DFT results

Task: estimate the r2SCAN+U+rVV10 result for Rb4CoBr6 (Cc).
Answer: field gradient Vzz (Co) 2.66 ×10²¹ V/m², field gradient's asymmetry (Co) 0.90, quadrupole coupling size (Co) 27.0 MHz and highest NQR line (Co) 5.28 MHz

Q: What does r²SCAN give for ZnGa12Al6 (R-3)?
A: The field gradient Vzz (Zn) is 6.11 ×10²¹ V/m², the field gradient's asymmetry (Zn) is 0.00, the quadrupole coupling size (Zn) is 18.0 MHz, the highest NQR line (Zn) is 5.40 MHz, the field gradient Vzz (Al) is 1.37 ×10²¹ V/m² and the field gradient's asymmetry (Al) is 0.53.